Simulation summary

According to LAK on r2SCAN geometries, InAlP2 (P-4m2) with Mg on 12.5% of the Al sites (1.4×10²¹ cm⁻³) (ordered alloy, periodic array of neutral dopants, at the undoped r2SCAN lattice, no spin-orbit coupling) (remark: not checked against measurements) has a Fermi level position below the valence band maximum of the undoped host at the same hole concentration with a jellium background of 0.279 eV.
According to LAK on r2SCAN geometries, ZnTe (F-43m) with a substitutional arsenic concentration of 1.1×10²¹ cm⁻³ (6.25% of the tellurium sublattice) (ordered doping with neutral centers, lattice parameters constrained to undoped r2SCAN+rVV10 values, excluding spin-orbit coupling) (remark: not checked against measurements) has a distance of the Fermi level below the top of the valence band when as many holes are added to the undoped host's rigid bands of 0.252 eV and a density of states at the Fermi energy for a rigid-band model of the pristine host with equal hole density of 7e+21 per eV per cm³.
According to r2SCAN, InSb (F-43m) with Cd on 1.56% of the In sites (2.3×10²⁰ cm⁻³) (periodic array of neutral dopants, at the undoped r2SCAN+rVV10 lattice, no spin-orbit coupling) (remark: not checked against measurements) has a Fermi level position below the valence band maximum of the undoped host at the same hole concentration with a jellium background of 0.127 eV.
At the HSE06 on r2SCAN geometries level, cubic BN (F-43m) with a 3.12% C fraction on the N sublattice (2.7×10²¹ cm⁻³) (periodic dopant array, charge state q = 0, cell fixed to the undoped r2SCAN lattice, local symmetry -43m, no SOC) (remark: not checked against measurements; another form is close in energy, and other methods may prefer it) shows a distance of the Fermi level below the top of the valence band when as many holes are added to the undoped host's rigid bands of 0.330 eV and a density of states at the Fermi energy for a rigid-band model of the pristine host with equal hole density of 1.2e+22 per eV per cm³.
According to TASK on r2SCAN+rVV10 geometries, N-doped 2H-WS₂ (P63/mmc) with 1% of S sites substituted (3.7×10²⁰ cm⁻³) (layered bulk crystal, periodic neutral dopants, pristine r2SCAN+rVV10 cell, no SOC) (remark: not checked against measurements) has a Fermi level position below the valence band maximum of the undoped host at the same hole concentration with a jellium background of 0.279 eV.
At the LAK on r2SCAN geometries level, SiGe (F-43m) with Zn on 1.56% of the Si sites (3.7×10²⁰ cm⁻³) (ordered alloy, periodic array of neutral dopants, at the undoped r2SCAN lattice, no spin-orbit coupling) (remark: not checked against measurements) shows a Fermi level position below the valence band maximum of the undoped host at the same hole concentration with a jellium background of 0.289 eV.
At the TASK on r2SCAN+rVV10 geometries level, 2H-MoSe2 (P63/mmc) with V on 4.17% of the Mo sites (6.7×10²⁰ cm⁻³) (bulk layered crystal, periodic array of neutral dopants, at the undoped r2SCAN+rVV10 lattice, no spin-orbit coupling) (remark: not checked against measurements; the sampled k-points may miss some valleys) shows a Fermi level position below the valence band maximum of the undoped host at the same hole concentration with a jellium background of 0.304 eV.
At the TASK on r2SCAN geometries level, GaAs (F-43m) with a substitutional calcium concentration of 1.4×10²¹ cm⁻³ (6.25% of the gallium sublattice) (without spin-orbit coupling, periodic arrangement of neutral dopant atoms, undoped bulk r2SCAN cell dimensions) (remark: not checked against measurements) shows a VBM position above EF of 0.241 eV and a depth of EF below the CB edge of 1.826 eV.
At the r2SCAN level, beryllium-doped germanium (Fd-3m) with a substitutional dopant concentration of 6.8×10²⁰ cm⁻³ (1.56 at.%) (neutral dopants in a periodic supercell, undoped r2SCAN lattice parameters, without SOC, CBM taken at L) (remark: not checked against measurements) shows a Fermi level position below the valence band maximum of the undoped host at the same hole concentration with a jellium background of 0.491 eV.
At the r2SCAN level, InSb (space group F-43m) doped with 9.0×10²⁰ cm⁻³ Zn occupying 6.25% of the In sublattice (ordered doping with neutral centers, lattice parameters constrained to undoped r2SCAN+rVV10 values, excluding spin-orbit coupling) (remark: not checked against measurements) shows a distance of the Fermi level below the top of the valence band when as many holes are added to the undoped host's rigid bands of 0.307 eV and a density of states at the Fermi energy for a rigid-band model of the pristine host with equal hole density of 4.8e+21 per eV per cm³.
According to LAK on r2SCAN geometries, GaP (space group F-43m) doped with 7.7×10²⁰ cm⁻³ Ge occupying 3.12% of the P sublattice (without spin-orbit coupling, periodic arrangement of neutral dopant atoms, undoped bulk r2SCAN cell dimensions) (remark: not checked against measurements) has a Fermi level position below the valence band maximum of the undoped host at the same hole concentration with a jellium background of 0.207 eV.
According to LAK on r2SCAN geometries, AlP (space group F-43m) doped with 7.6×10²⁰ cm⁻³ Zn occupying 3.12% of the Al sublattice (without spin-orbit coupling, periodic arrangement of neutral dopant atoms, undoped bulk r2SCAN cell dimensions) (remark: not checked against measurements) has a VBM position above EF of 0.111 eV and a depth of EF below the CB edge of 2.444 eV.
At the LAK on r2SCAN geometries level, CdTe (space group F-43m) doped with 4.5×10²⁰ cm⁻³ Sb occupying 3.12% of the Te sublattice (ordered doping with neutral centers, lattice parameters constrained to undoped r2SCAN+rVV10 values, excluding spin-orbit coupling) (remark: not checked against measurements) shows a Fermi level position below the valence band maximum of the undoped host at the same hole concentration with a jellium background of 0.125 eV.
At the LAK on r2SCAN geometries level, beryllium-doped silicon (Fd-3m) with a substitutional dopant concentration of 3.9×10²⁰ cm⁻³ (0.781 at.%) (without spin-orbit coupling, periodic arrangement of neutral dopant atoms, undoped bulk r2SCAN cell dimensions) (remark: not checked against measurements) shows a VBM position above EF of 0.206 eV and a depth of EF below the CB edge of 1.236 eV.
According to r2SCAN, GaAs (space group F-43m) doped with 6.9×10²⁰ cm⁻³ Hg occupying 3.12% of the Ga sublattice (without spin-orbit coupling, periodic arrangement of neutral dopant atoms, undoped bulk r2SCAN cell dimensions) (remark: not checked against measurements) has a VBM position above EF of 0.203 eV and a depth of EF below the CB edge of 1.023 eV.